When CdZrAg (P6₃/mmc) is calculated with PET-MAD-S 1.6 (machine-learned potential), the enthalpy of formation is -0.14 eV atom⁻¹.
When PbSnSeTe (P2/m) is calculated with LDA, the enthalpy of formation is -0.37 eV atom⁻¹.
When V₂Re (P3̄m1) is calculated with r2SCAN, the enthalpy of formation is -0.38 eV atom⁻¹.
When Hf₂TaV₃C₄ (C2) is calculated with r2SCAN, the enthalpy of formation is -0.78 eV atom⁻¹.